free-standing (111) slab of monoclinic (P21/c) HfO2 with 5 cation layers, each surface carrying 1 added HF per 49 Å² | r²SCAN+rVV10 (remark: not checked against measurements; sensitive to the arrangement of H; the k-mesh can miss a band edge) | ionisation energy (mean of both faces) 7.65 eV | electron affinity (mean of both faces) 2.98 eV | calculated band gap (counting any surface states) 4.67 eV